Simulation summary

| compound | space group | case | theory | result |
|---|---|---|---|---|
| elpasolite Cs2NaBiBr6 | - | - | PBEsol | directionally averaged hole effective mass (harmonic mean) 1.841 m_0 |
| MgCdGa4O8 | F-43m, #216 | (001) in-plane biaxial strain of +2% | PBE | theoretical minimum direct band gap 1.981 eV |
| Fe12Pt3Pd | I4/mmm, #139 | under uniaxial strain of +1% in the [001] direction | PBEsol | mean density of states in a window of roughly ±0.4 eV centred on E_F 1.173 states/eV per atom; spin polarisation in the vicinity of the Fermi level -32.72 %; maximum local spin moment 2.645 Bohr magnetons; strain energy per atom 0.247 meV/atom; uniaxial normal stress (compression negative) 0.561 GPa |
| TiCo2Hg | Fm-3m | - | LDA | E_form -0.14 eV per atom |